r2SCAN predicts that Tb2Co2Ni15 [R-3m] has a density of 9.36 g/cm³, an energy above competing phases of 30 meV/atom and a states at Fermi level of 0.99 per eV per atom. r2SCAN gives the (021) face of CeFe2Al10 [Cmcm] a surface energy of 1.41 J/m2. r²SCAN+rVV10 predicts that Fe_i in MgCd2Se2S [Cmc2_1] has a volume that one added Fe atom takes up of 13.1 Å³ and a change of the cell's net moment with one Fe atom added of 2.12 μB. the study of a defect (r²SCAN, against HSE06's band edges) gives Co_i in Ca6Ge2O [P2_1/c] a defect's formation energy in mid-gap, under the growth that favours it of 1.73 eV and an interstitial's formation energy in mid-gap, from its element of 1.73 eV. r2SCAN predicts that the (310) surface of V3Te [Pm-3n] has a surface energy of 1.93 J/m2. r2SCAN gives the (11-28) surface of EuGdPd2P2 [P63/mmc] a surface energy of 1.15 J/m2. band alignment in G0W0 (on r²SCAN's bands) predicts that the (010) face of HfSnTe4 [Cmc2_1] (against: InP) has an ionisation energy by G0W0 of 5.02 eV, an electron affinity by G0W0 of 4.32 eV, a barrier for electrons from InP by G0W0 of 0.22 eV, a barrier for holes from InP by G0W0 of -0.96 eV and a limiting barrier from InP by G0W0 of -0.96 eV. r²SCAN+U gives Mg14ZnFeSi8O32 [P-1] a density of 3.42 g/cm³ and an energy above competing phases of 4 meV/atom. r2SCAN gives the (310) surface of Ta4Ir [I4/m] a surface energy of 2.67 J/m2. r²SCAN+U gives BaMn(AsO4)2 [C2/m] a net magnetic moment of 0.00 μB/atom. r²SCAN+U predicts that K2Mn3F8 [C2/m] has a volume of 16.6 Å³/atom. r2SCAN gives YFeAl4 [Pmma] a largest atomic moment of 1.35 μB, a magnetisation of 0.00 T, a size of the spin polarisation at Fermi level of 0.00 % and a lead of parallel spins over the best other order of -33 meV per magnetic atom. r²SCAN+rVV10 gives ordered ZnTe0.75Se0.25 [P-43m] a volume of 26.6 Å³/atom. r2SCAN gives Ni47RhGe16 [I4/mmm] a bulk modulus of 215 GPa. r²SCAN+rVV10 predicts that the (311) face of CaTlBi2 [P4/mmm] has a work function of 3.41 eV. the study of a defect (r²SCAN, against HSE06's band edges, with one trapped carrier's self-interaction removed) gives Na_Lu in LuTaO4 [P2/c] a defect's formation energy in mid-gap, under the growth that favours it of 0.62 eV. HSE06 gives RbNa3Li12Ge4O16 [I4/m] a bulk modulus in HSE06 of 71 GPa, a shear modulus in HSE06 of 36 GPa and a Young's modulus in HSE06 of 91 GPa. r2SCAN predicts that the (211) face of Al2Sn(BO3)2F2 [I4_1/amd] has a surface energy of 0.92 J/m2. the study of doping limits (r²SCAN, against HSE06's band edges) gives wurtzite BeO a n-type doping limit below the conduction-band bottom of 2.47 eV and a p-type doping limit above the valence-band top of 0.71 eV. r²SCAN+rVV10 gives the (112) face of alpha-P4S3 [Pnma] a surface energy of 0.14 J/m2. r2SCAN gives neutral v_Co in Mn6Co5Ga [Cm] (μ_Co at the Co-rich limit) a formation energy of 1.76 eV. r2SCAN gives Cs2TiAs2O8 [Pnma] a net magnetic moment of 0.00 μB/atom. the study of a defect (r²SCAN, against HSE06's band edges) gives v_O in KSmO2 [R-3m] a mid-gap formation energy of an O vacancy at the oxygen-poor limit of 0.72 eV. r2SCAN gives Sr6CaHf(BO3)6 [R-3] a bulk modulus of 69 GPa.